{"formula": "Al3PdSr", "case": "(100)-oriented film, about 13 Å thick, with Sn for the outermost Al", "xc": "HSE", "theoretical E_gap [eV]": 0.00}
{"formula": "BaNi3", "sg": "R-3m", "case": "(11-20) surface, 8.1 Å film", "xc": "r²SCAN", "remark": "doubtful: the cells may be in different spin or electronic states, so their differences needn't come from the stated change", "surface energy γ [J m⁻²]": 1.27}
{"formula": "AgCuGa2Se2Te2", "sg": "#5", "case": "Zn_Ga (site 1 of 2), 10% Zn", "xc": "r²SCAN", "lattice parameter a [angstrom]": 8.389, "b-axis lattice constant [angstrom]": 11.67, "cell parameter along the c axis [angstrom]": 5.926, "average distance from the dopant site to its 4 nearest neighbors [angstrom]": 2.536, "change in average atomic volume [%]": -0.285}
{"formula": "CuLaO3", "sg": "#74", "case": "Pd_Cu, 1 in 8", "xc": "r²SCAN", "energy of substitution [eV]": 0.35}